First-principles data

Compound & Space group & Functional & Remark & Energy relative to the composition-weighted average of YNbO$_{4}$ and YTaO$_{4}$ in their P21 forms [meV per atom] \\
\hline
Y$_{2}$TaNbO$_{8}$ & P1, #1 & r2SCAN meta-GGA & doubtful: it includes the strain energy of another functional's geometry & 0.250 \\